First-principles data

Compound  Space group  Method  Magnetic anisotropy constant K [MJ/m³]  E_MAE [meV per magnetic atom]  μ₀H_a [T]  Magnetic hardness parameter  Upper bound on (BH)_max [kJ/m³]
ordered TiFe2Ga0.5Al0.5  No. 123  r²SCAN with spin–orbit coupling  0.12  0.037  1.1  1.47  14
manganese nickel antimonide (MnNi14Sb)  No. 123  r²SCAN with spin–orbit coupling  0.089  0.0077  0.28  0.42  114